First-principles data

Crystal  Space group  Case  Theory  Remark  Result  experiment
tetragonal IrPtSn<sub>4</sub> intermetallic  P4/mmm, No. 123  -1.6% (001) biaxial strain  GGA-PBEsol  without LO-TO splitting  highest optical phonon frequency at Γ 185 cm-1  -
orthorhombic manganese silicide (Mn<sub>5</sub>Si)  Cmmm, No. 65  -  GGA-PBEsol  -  ρ<sub>calc</sub> 7.913 g/cc; ⟨d<sub>NN</sub>⟩ 2.388 Å; cell parameter a 3.868 Å; cell length b 8.482 Å; length of lattice vector c 3.873 Å; ⟨d<sub>NN</sub>⟩ (Mn site, 12-fold coordination) 2.509 Å  -
hexagonal ScLu<sub>3</sub>Zr<sub>2</sub> intermetallic  P-62m, No. 189  -  GGA-PBEsol  -  atomic volume 25 Å³/atom  -
monoclinic Sc<sub>2</sub>NO  C2/m, No. 12  -  r²SCAN  -  DOS near E<sub>F</sub> (about ±0.4 eV) 0.274 states/eV per atom  -
orthorhombic gallium aluminum nitride (GaAl<sub>7</sub>N<sub>8</sub>)  Cmmm, No. 65  +2% (001) biaxial strain  r²SCAN  -  distance from Al to its farthest first-shell neighbor 2.089 Å; lattice strain Δd/d<sub>0</sub> of the (001) planes -0.497 %  -
cubic platinum gold arsenide (Pt<sub>6</sub>AuAs)  Fm-3m, No. 225  -  PET-OMat-S (machine-learned potential)  without LO-TO splitting  highest optical phonon frequency at Γ 186 cm-1  -
tetragonal rubidium potassium lithium selenide (RbKLi<sub>2</sub>Se<sub>2</sub>)  P4mm, No. 99  -1.5% (110) biaxial strain  r²SCAN  -  total energy per atom referenced to zero strain 2.132 meV atom⁻¹; mean in-plane stress (negative in compression) -0.924 GPa  -
rhombohedral Ga<sub>2</sub>TeSe  R3m, No. 160  -  SevenNet-l3i5+D3(BJ) (machine-learned potential)  -  bulk modulus B 28 GPa  -
WMo3SSe7  P3m1  at 3 GPa  r2SCAN+D3(BJ)  -  atomic volume 19 Å³/atom  -
orthorhombic SrPdZn<sub>2</sub>In intermetallic  Imm2, No. 44  -  MACE-MPA-0 (machine-learned potential)  without LO-TO splitting  highest optical phonon frequency at Γ 149 cm-1  -
cubic PtPN  P2<sub>1</sub>3, No. 198  -  GGA-PBEsol  -  polycrystalline longitudinal elastic wave velocity v<sub>l</sub> 6.204 km/s; S-wave velocity of the polycrystalline material 3.520 km/s; Θ<sub>D</sub> (elastic) 507.7 K  -
GaAl3P4  P3m1  -  r²SCAN  -  atomic volume 20 Å³/atom  -
Cu2ZnZrSe4  I-42m  +3% shear strain between [001] and [100]  HSE  -  calculated VBM–CBM gap 1.8 eV  -
rhombohedral MgHg<sub>4</sub>S<sub>4</sub>Se  R3m, No. 160  -0.8% (0001) biaxial strain  r²SCAN  -  atomic volume 26 Å³/atom  -
Li2ReBr2Cl4  P-1  -  rVV10  not the ground state  formation enthalpy -1.3 eV atom⁻¹  -
orthorhombic magnesium zinc yttrium silicide (MgZnYSi<sub>2</sub>)  Pmmm, No. 47  -  r2SCAN-L  -  atomic volume 18 Å³/atom  -
Cs4SSe  R-3m  -  GGA-PBEsol  -  lowest optical phonon frequency at Γ (imaginary shown as negative) 33.60 cm-1; average electronic part of the relative permittivity 3.667; polarization-averaged long-wavelength refractive index 1.915; birefringence n<sub>∥</sub> − n<sub>⊥</sub> relative to the optic axis 0.001  -
Y3AlN  Pm-3m  -  LDA  without LO-TO splitting  highest optical phonon frequency at Γ 443 cm-1  -
tetragonal Al<sub>2</sub>TeSe<sub>4</sub>  I4/m, No. 87  -  r²SCAN  -  static relative permittivity 17  -
monoclinic Sr<sub>2</sub>AgAuBi<sub>2</sub> intermetallic  Cm, No. 8  -  PET-MAD-S 1.6 (machine-learned potential)  -  atomic volume 30 Å³/atom  -
hawleyite (CdS)  -  +0.8% uniaxial strain parallel to [111]  DD-r2SCANH  -  calculated VBM–CBM gap 2.6 eV  unstrained CdS (zincblende, F-43m): band gap 2.46 eV (300 K, direct)
RbK4CuO2S  P4/mmm  -  GGA-PBEsol  -  formation enthalpy -1.1 eV atom⁻¹  -
CaRuN  P42/mmc  -  PET-OMAD-S (machine-learned potential)  -  atomic volume 15 Å³/atom  -
cubic Pd<sub>2</sub>GeSi  Fm-3m, No. 225  -  r²SCAN  -  calculated VBM–CBM gap 0.0 eV  -